Computed values

compound; symmetry; functional; remark; electron effective mass in the heaviest direction [m_0]
ZrICl; C2/m, monoclinic; r²SCAN; or more; 50